Crystal & Symmetry & Theory & Crystal density [g cm⁻³] & Energy relative to the most stable decomposition products [meV atom⁻¹] & Energy of cohesion [eV/atom] & Fermi-level density of states [per eV per atom] \\
\hline
AlZnAu4Mn2 & P4/mmm, tetragonal & GGA-PBE & 12.60 & 11 & 3.25 & 0.37 \\